{"formula": "a-Si3N4 with 4.3 NH2/nm² and 4.3 NH/nm²", "case": "reaction N-[C2H6ClSi]* + HfCl4 → N-HfCl3* + [C2H6ClSi]Cl at a full inhibitor layer of dichlorodimethylsilane (bound by SiMe2Cl2 + H* → SiC2H6Cl* + HCl; 2.6 per nm²), less one molecule per cell,, cell footprint 1.16 nm², gas pressure set to 10 Pa", "xc": "transition-state theory on HSE06-D3(BJ)//r2SCAN+rVV10", "remark": "not checked against measurements; an unconfirmed saddle; its edge-sharing tetrahedra may be unusually reactive; one patch of a glass that a learned potential made; the slab has a lower form; with estimated vibrations", "log10(r_net / s⁻¹) per site at 150 °C, competing reactions neglected": -29.1, "log10(r_net / s⁻¹) per site at 250 °C, competing reactions neglected": -21.1, "log10(r_net / s⁻¹) per site at 350 °C, competing reactions neglected": -15.6}
{"formula": "non-crystalline SiO2 with 4.1 surface OH groups per square nanometer", "case": "reaction O-H* + Hf(NO3)4 → O-Hf(NO3)3* + HNO3 at a full inhibitor layer of (dimethylamino)trimethylsilane (bound by SiMe3(NMe2) + H* → SiC3H9* + C2H7N; 2.8 per nm²), less one molecule per cell,, cell footprint 1.45 nm², gas pressure set to 10 Pa", "xc": "transition-state theory on HSE06-D3(BJ)//r2SCAN+rVV10", "remark": "not checked against measurements; one patch of a glass that a learned potential made; the slab has a lower form; with estimated vibrations", "log10(r_net / s⁻¹) per site at 150 °C, competing reactions neglected": 0.5, "log10(r_net / s⁻¹) per site at 250 °C, competing reactions neglected": 0.8, "log10(r_net / s⁻¹) per site at 350 °C, competing reactions neglected": 0.5}